DFT results

Q: What does PBEsol give for a neutral titanium vacancy (V$_{\mathrm{Ti}}$) (next to 3 C, 1 N and 2 O) in rhombohedral Ti$_{8}$C$_{4}$NO$_{3}$ in R$\bar{3}$m (supercell size: 32 atoms)?
A: The density of states within about 0.4 eV of the Fermi energy is 0.337 states/eV per atom.

Task: estimate the r²SCAN result for tetragonal Zr$_{6}$C$_{2}$N in P4$_{2}$/mnm.
Answer: density of states within about 0.4 eV of the Fermi energy 0.579 states/eV per atom

Q: What does PBEsol give for a copper substitutional on gold (Cu$_{\mathrm{Au}}$) (site 4 of 5) in tetragonal AlAu$_{14}$Mg in P4/mmm (1/28 substitution)?
A: The density of states within about 0.4 eV of the Fermi energy is 0.317 states/eV per atom.

Q: What does r²SCAN give for hexagonal Ga$_{4}$CoRuSc$_{3}$ in P$\bar{6}$?
A: The density of states within about 0.4 eV of the Fermi energy is 0.527 states/eV per atom.

Task: estimate the WC result for cubic GaCr$_{4}$W in F$\bar{4}$3m.
Answer: density of states within about 0.4 eV of the Fermi energy 0.716 states/eV per atom

Q: What does r2SCAN+D3(BJ) give for 1T-TaS2 in P-3m1?
A: The density of states within about 0.4 eV of the Fermi energy is 0.438 states/eV per atom.

Q: What does LDA+SOC give for Fe substituting for Mo (next to 4 Se and 2 Te) in TaMoSe3Te in Pmm2 (25% Fe)?
A: The density of states within about 0.4 eV of the Fermi energy is 0.490 states/eV per atom.

Q: What does r2SCAN+rVV10 give for an antimony substitutional on tin (Sb$_{\mathrm{Sn}}$) (site 1 of 2) in tetragonal Sn$_{3}$Pd$_{12}$Mo in P4/mmm (1/6 substitution)?
A: The density of states within about 0.4 eV of the Fermi energy is 0.458 states/eV per atom, the spin polarization near the Fermi level is 26.87 %, the total spin moment per cell is 2.849 μB and the largest single-site spin moment (m$_{max}$) is 1.213 μB.

Task: estimate the PBEsol result for monoclinic Sn$_{3}$Ge$_{3}$Si in Cm.
Answer: density of states within about 0.4 eV of the Fermi energy 0.082 states/eV per atom

Task: estimate the rVV10 result for V substituting for W in WCr in Pm-3m (25% V).
Answer: density of states within about 0.4 eV of the Fermi energy 0.578 states/eV per atom

Q: What does PBEsol give for a cobalt substitutional on nickel (Co$_{\mathrm{Ni}}$) in orthorhombic NiPt$_{3}$ in Pmmm (1/8 substitution)?
A: The density of states within about 0.4 eV of the Fermi energy is 1.514 states/eV per atom, the spin polarization near the Fermi level is -20.44 %, the total spin moment per cell is 11.38 μB and the largest single-site spin moment (m$_{max}$) is 2.001 μB.

Q: What does r2SCAN+rVV10 give for a neutral Au-on-Pd antisite in CrPdAu2 in P4/mmm (32-atom cell)?
A: The density of states within about 0.4 eV of the Fermi energy is 0.572 states/eV per atom, the spin polarization near the Fermi level is 73.57 %, the total spin moment per cell is 34.63 μB and the largest single-site spin moment (m$_{max}$) is 3.904 μB.